PET-OMAD-S (machine-learned potential) predicts that monoclinic CaHfTa2O8 (#3) (-2.4% uniaxial deformation along [001]) has a strain energy of 4.217 meV per atom and a uniaxial stress σ (positive in tension) of -4.555 GPa.

HSE06@PBE predicts that orthorhombic NaLiB2Br8 (#38) has a computed energy band gap of 5.8 eV.

DFT (LDA) gives monoclinic HfTi2Ni2Si3 (#6) (remark: doubtful: it includes the strain energy of another functional's geometry) an E_form of -0.5 eV atom⁻¹.

r2SCAN+rVV10 gives ScInGeS (P3m1) an E_form of -0.8 eV atom⁻¹.